DFT results

Task: estimate the r2SCAN+rVV10 result for non-crystalline Hf₀.₅₁Sr₀.₃₄La₀.₁₅Ox (remark: a learned potential made the glass).
Answer: density 7.017 g/cm³, Young's modulus 88.0 GPa, mean coordination of the cations 6.20, mean bond length 2.317 Å and formation energy -3.60 eV/atom